When one impact of a neutral 6.8 eV Xe atom on clean (111) surface of platinum (45° off-normal incidence, aimed along a line 1.84 Å from one top-layer Pt atom and 1.91 Å from another, substrate temperature 0 K, depths relative to the highest substrate atom, negative above it) is calculated with r2SCAN molecular dynamics (remark: one trajectory, not a mean), the potential energy change ΔV at 393.5 fs along the trajectory is 0.81 eV.

When an O atom (in C3H5O2; bonded to C, and to Al of the surface) of reacted EtCOOH (split into C3H5O2 (on Al) and H (on O)) on clean α-Al2O3(0001) (surface coverage 0.73 nm⁻²) is calculated with HSE06 ΔSCF on r2SCAN+rVV10 geometries (remark: other products may be lower), the BE(O 1s) relative to E_vac of the surface prior to adsorption (single-line experimental calibration) is 537.45 eV and the O 1s chemical shift referenced to the substrate's own O 1s line is 2.21 eV.